CCSD(T)//PBE0-D3(BJ) predicts that the gas-phase reaction TiCl3(NH2) → TiCl3 + NH2 (remark: not checked against measurements) has a reaction enthalpy for bond cleavage at 298 K of 336.1 kJ mol⁻¹.
ωB97M-V//PBE0-D3(BJ) gives the gas-phase reaction MoO2Cl2(AsH3) → MoO2Cl2 + AsH3 (remark: this method missed its lab check) a reaction enthalpy for bond cleavage at 298 K of 7.8 kJ mol⁻¹, a reaction Gibbs free energy at 298 K and 1 bar of -30 kJ mol⁻¹, a reaction Gibbs free energy at 500 K and 1 bar of -58 kJ mol⁻¹ and a reaction Gibbs free energy at 700 K and 1 bar of -86 kJ mol⁻¹.
ωB97M(2)//PBE0-D3(BJ) gives the gas-phase reaction V(O)H3 → V(O)H2 + H (remark: not checked against measurements) a reaction enthalpy for bond cleavage at 298 K of 227.0 kJ mol⁻¹.
ωB97M-V//PBE0-D3(BJ) predicts that the gas-phase reaction SeH(NHtBu) → SeH + NHtBu (remark: not checked against measurements) has a reaction enthalpy for bond cleavage at 298 K of 218.6 kJ mol⁻¹, a reaction Gibbs free energy at 298 K and 1 bar of 171 kJ mol⁻¹, a reaction Gibbs free energy at 500 K and 1 bar of 138 kJ mol⁻¹ and a reaction Gibbs free energy at 700 K and 1 bar of 105 kJ mol⁻¹.
ωB97M(2)//PBE0-D3(BJ) predicts that the gas-phase reaction TeF → Te + F (remark: spin-orbit coupling is treated only roughly) has a reaction enthalpy for bond cleavage at 298 K of 343.1 kJ mol⁻¹.
ωB97M-V//PBE0-D3(BJ) predicts that the gas-phase reaction NbO(NMe2)3 → NbO(NMe2)2 + NMe2 (remark: not checked against measurements) has a reaction enthalpy for bond cleavage at 298 K of 344.6 kJ mol⁻¹, a reaction Gibbs free energy at 298 K and 1 bar of 287 kJ mol⁻¹, a reaction Gibbs free energy at 500 K and 1 bar of 247 kJ mol⁻¹ and a reaction Gibbs free energy at 700 K and 1 bar of 208 kJ mol⁻¹.
CCSD(T)//PBE0-D3(BJ) gives the gas-phase reaction Sn(NH2)2(NMe2)2 → Sn(NH2)(NMe2)2 + NH2 (remark: not checked against measurements) a reaction enthalpy for bond cleavage at 298 K of 299.0 kJ mol⁻¹.
ωB97M(2)//PBE0-D3(BJ) gives the gas-phase reaction TiF2(OH)2 → TiF(OH)2 + F a reaction enthalpy for bond cleavage at 298 K of 554.7 kJ mol⁻¹.
CCSD(T)//PBE0-D3(BJ) predicts that the gas-phase reaction SeHEt → SeH + Et has a reaction enthalpy for bond cleavage at 298 K of 261.8 kJ mol⁻¹.
PBE0-D3(BJ) gives the gas-phase reaction Fe(dmbd)(CO)3 → Fe(dmbd)(CO)2 + CO (dmbd: 2,3-dimethylbutadiene) (remark: this method missed its lab check; a ground state's spin is unsure) a reaction enthalpy for bond cleavage at 298 K of 182.5 kJ mol⁻¹ and a ΔS_rxn at 298 K and 1 bar of 184 J/(mol K).
PBE0-D3(BJ) predicts that the gas-phase reaction WO2Br2 → WO2Br + Br has a reaction enthalpy for bond cleavage at 298 K of 381.9 kJ mol⁻¹ and a ΔS_rxn at 298 K and 1 bar of 150 J/(mol K).
PBE0-D3(BJ) predicts that the gas-phase reaction HfCl3(NH2) → HfCl2(NH2) + Cl (remark: not checked against measurements) has a reaction enthalpy for bond cleavage at 298 K of 502.3 kJ mol⁻¹ and a ΔS_rxn at 298 K and 1 bar of 124 J/(mol K).